DFT (LDA) gives Y$_{4}$PtZn$_{2}$Al(11$\bar{2}$0) (#166) (5.0 Å slab) (remark: doubtful: it includes the strain energy of another functional's geometry) a γ$_{surf}$ of 1.40 J m-2.
DFT-HSE06 gives Fe$_{2}$Ir$_{3}$Zn(1 1 0) (#123) (5.7 Å slab) (remark: doubtful: it includes the strain energy of another functional's geometry) a γ$_{surf}$ of 2.35 J m-2.
MACE-MPA-0+D3(BJ) (machine-learned potential) gives ScAgTe$_{2}$O$_{8}$(1 0 0) (#65) (10.1 Å slab) a γ$_{surf}$ of 1.36 J m-2.
DFT-HSE06 predicts that YRh$_{2}$Sn(1 0 0) (#139) (6.7 Å slab) (remark: doubtful: it includes the strain energy of another functional's geometry) has a γ$_{surf}$ of 1.32 J m-2.
DFT-PBEsol predicts that the (010) surface of Ag2CuAl4 (Imm2) (7.7 Å film) (remark: doubtful: the cells may differ in a second way, such as a distortion that only some of them made, so their differences needn't come from the stated change) has a γ$_{surf}$ of 1.15 J m-2.
DFT-PBEsol predicts that Fe$_{2}$Ni(0 0 1) (#63) (8.5 Å slab) has a γ$_{surf}$ of 2.70 J m-2.
HSE12s gives Au$_{6}$Ag$_{5}$Ge(0 1 0) (#12) (4.3 Å slab) (remark: doubtful: it includes the strain energy of another functional's geometry) a γ$_{surf}$ of 0.93 J m-2.
DFT-r2SCAN predicts that Y$_{5}$Bi$_{4}$Se(1 1 0) (#87) (6.9 Å slab) has a γ$_{surf}$ of 0.85 J m-2.
vdW-DF3-opt1 gives Nb$_{2}$Pt$_{3}$(0 0 1) (#71) (21.2 Å slab) (remark: doubtful: it includes the strain energy of another functional's geometry) a γ$_{surf}$ of 2.73 J m-2.
PET-MAD-S 1.6 (machine-learned potential) predicts that SrAu$_{2}$SnSe$_{4}$(0 1 0) (#23) (19.7 Å slab) has a γ$_{surf}$ of 0.27 J m-2.
DFT-HSE06 predicts that Sc$_{2}$N(11$\bar{2}$0) (#166) (4.8 Å slab) (remark: doubtful: it includes the strain energy of another functional's geometry) has a γ$_{surf}$ of 1.79 J m-2.
DFT-PBEsol gives Hf$_{5}$In$_{3}$(1 1 0) (#123) (6.5 Å slab) a γ$_{surf}$ of 1.70 J m-2.
DFT-HSE06 gives Pt$_{2}$PdSn$_{6}$(10$\bar{1}$0) (#164) (7.9 Å slab) (remark: doubtful: it includes the strain energy of another functional's geometry) a γ$_{surf}$ of 0.79 J m-2.
DFT-PBEsol gives Ir$_{2}$Co(1 0 0) (#12) (18.6 Å slab) a γ$_{surf}$ of 3.31 J m-2.
optPBE-vdW gives LaCoPoO$_{6}$(11$\bar{2}$0) (#149) (10.4 Å slab) (remark: doubtful: it includes the strain energy of another functional's geometry) a γ$_{surf}$ of 0.99 J m-2.
HSE12s gives the (100) surface of Ag7Cu2 (C2/m) (17.3 Å film) (remark: doubtful: it includes the strain energy of another functional's geometry) a γ$_{surf}$ of 0.97 J m-2.
r2SCAN+D3(BJ)-ATM predicts that the (010) surface of Sr2PdO4 (Pbam) (9.8 Å film) has a γ$_{surf}$ of 1.73 J m-2.
DFT-PBEsol gives Ru$_{4}$Rh$_{3}$Ni(11$\bar{2}$0) (#187) (6.7 Å slab) a γ$_{surf}$ of 3.30 J m-2.
DFT (LDA) predicts that scheelite-type ScVO$_{4}$(0 0 1) (#88) (7.9 Å slab) (remark: doubtful: it includes the strain energy of another functional's geometry) has a γ$_{surf}$ of 0.91 J m-2.
mBEEF gives NaBGeO$_{4}$(1 0 0) (#82) (4.8 Å slab) (remark: doubtful: it includes the strain energy of another functional's geometry) a γ$_{surf}$ of 0.54 J m-2.
optB86b-vdW predicts that Zr$_{2}$Sb(1 0 0) (#139) (10.2 Å slab) (remark: doubtful: it includes the strain energy of another functional's geometry) has a γ$_{surf}$ of 1.75 J m-2.
r2SCAN+SOC gives PtCuAl(1 1 0) (#216) (6.1 Å slab) a γ$_{surf}$ of 1.33 J m-2.
HISS+SOC predicts that IrAsTe(1 1 0) (#14) (13.1 Å slab) (remark: doubtful: it includes the strain energy of another functional's geometry) has a γ$_{surf}$ of 1.75 J m-2.
DFT-PBEsol gives the (010) surface of Bi3SeS3 (P21/m) (5.7 Å film) a γ$_{surf}$ of 0.41 J m-2.
DFT-r2SCAN gives Y$_{2}$SiS(1 1 0) (#141) (9.9 Å slab) a γ$_{surf}$ of 1.47 J m-2.
DFT-PBEsol predicts that the (110) surface of Mn2Ag2AsS6 (C2/m) (15.2 Å film) (remark: not the ground state) has a γ$_{surf}$ of 0.43 J m-2.
DFT-r2SCAN gives Sc$_{5}$Co$_{2}$(0 0 1) (#15) (9.5 Å slab) a γ$_{surf}$ of 1.46 J m-2.
DFT (LDA) predicts that ZrPbO$_{4}$(1 1 0) (#109) (9.8 Å slab) (remark: doubtful: it includes the strain energy of another functional's geometry) has a γ$_{surf}$ of 1.26 J m-2.
PET-OMat-S (machine-learned potential) gives Nb$_{2}$Sn$_{3}$(0 0 1) (#64) (14.2 Å slab) a γ$_{surf}$ of 1.30 J m-2.
DFT-r2SCAN predicts that VNi(1 1 0) (#123) (10.6 Å slab) has a γ$_{surf}$ of 2.92 J m-2.
DFT-r2SCAN predicts that LiMgCl$_{2}$Br(0 1 0) (#11) (11.3 Å slab) has a γ$_{surf}$ of 0.27 J m-2.
DFT-PBEsol gives Mn$_{2}$Rh$_{3}$Ge(0 1 0) (#65) (12.8 Å slab) a γ$_{surf}$ of 1.65 J m-2.